Calculated properties

compound  symmetry  case  functional  result
tetragonal Ca2Ir4ZnGa3  P-4m2  -  HSE  DOS within ~0.4 eV of EF 0.276 states/eV per atom; G_Hill 28.81 GPa; modulus of elasticity (Hill average) 80.28 GPa; elastic stiffness constant C11 158.3 GPa; elastic stiffness constant C12 85.27 GPa; elastic stiffness constant C13 128.6 GPa
NbW2C3  P-6m2  S substituting for C (next to 6 W), 1 in 12  optB88-vdW  DOS within ~0.4 eV of EF 0.323 states/eV per atom